| Formula | Theory | Remark | Result |
|---|---|---|---|
| chalcopyrite CuAlTe₂ (110) grown on cubic BAs (110) | r²SCAN+rVV10 | - | W_sep 0.73 J m⁻²; shortest nearest-neighbor distance across the interface 1.99 Å; interfacial dipole energy -0.52 eV |
| tetragonal TaMoN (001) grown on tetragonal BaNb₇O₉ (001) | r²SCAN+rVV10 | - | W_sep 2.36 J m⁻²; shortest nearest-neighbor distance across the interface 2.24 Å; work function of TaMoN minus that of BaNb₇O₉ -0.41 eV |
| C49 ZrSi₂ (021) grown on cubic GaAs (110) | r²SCAN+rVV10 | this method failed a lab check: work of separation | W_sep 1.17 J m⁻² |
| tetragonal Nb₂₁S₈ (110) grown on hexagonal ScB₂ (112̄0) | r²SCAN+rVV10 | - | W_sep 4.27 J m⁻²; shortest nearest-neighbor distance across the interface 2.36 Å; work function of Nb₂₁S₈ minus that of ScB₂ -0.01 eV |
| low-temperature CrI₃ (0001) grown on SiO₂ (001) (P4₁2₁2) | r²SCAN+rVV10 | - | W_sep 0.31 J m⁻²; shortest nearest-neighbor distance across the interface 2.60 Å; interfacial dipole energy -1.59 eV |
| cubic YB₁₂ (110) grown on cubic BeSe (110) | r²SCAN+rVV10 | this method failed a lab check: work of separation | W_sep 1.56 J m⁻² |
| orthorhombic BaPd (010) grown on monoclinic Sc₂Si₂O₇ (010) | r²SCAN+rVV10 | this method failed a lab check: work of separation | W_sep 1.18 J m⁻² |
| β-BiF₃ (100) grown on monoclinic SrGeO₃ (101̄) | r²SCAN+rVV10 | - | W_sep 1.08 J m⁻²; shortest nearest-neighbor distance across the interface 2.02 Å; interfacial dipole energy -0.33 eV |
| tetragonal SrO₂ (001) grown on hexagonal MoTe₂ (0001) | r²SCAN+rVV10 | - | W_sep 0.37 J m⁻²; shortest nearest-neighbor distance across the interface 3.04 Å; interfacial dipole energy -0.22 eV |
| Fm-3m VH2(111) on R-3m YOF(0001) | r²SCAN+rVV10 | this method failed a lab check: work of separation | W_sep 0.32 J m⁻² |
| rutile-type IrO₂ (101) covered by Pd (001) | r²SCAN+rVV10 | - | W_sep 2.52 J m⁻²; effective work of adhesion min(W_sep, 2γ_metal) 2.52 J m⁻²; equilibrium contact angle 78 °; metal–substrate distance 1.69 Å |
| thortveitite-type Y₂Si₂O₇ (110) covered by Cr (110) | r²SCAN+rVV10 | this method failed a lab check: a work of adhesion's change between two substrates | W_sep 1.59 J m⁻²; effective work of adhesion min(W_sep, 2γ_metal) 1.59 J m⁻²; equilibrium contact angle 120 ° |
| cubic SiGe (110) grown on rhombohedral CaCN₂ (112̄0) | r²SCAN+rVV10 | - | W_sep 1.01 J m⁻²; shortest nearest-neighbor distance across the interface 1.82 Å; interfacial dipole energy 2.34 eV |
| cubic HfN (100) grown on orthorhombic InGaN₂ (010) [wurtzite (10-10)] | r²SCAN+rVV10 | this method failed a lab check: work of separation | W_sep 2.43 J m⁻² |
| hexagonal GaS (0001) grown on hexagonal InN (0001)A | r²SCAN+rVV10 | - | W_sep 0.51 J m⁻²; shortest nearest-neighbor distance across the interface 1.63 Å |
| cubic ScB₁₂ (100) grown on body-centered cubic Li (100) | r²SCAN+rVV10 | - | W_sep 3.18 J m⁻²; shortest nearest-neighbor distance across the interface 1.96 Å; work function of ScB₁₂ minus that of Li 2.01 eV |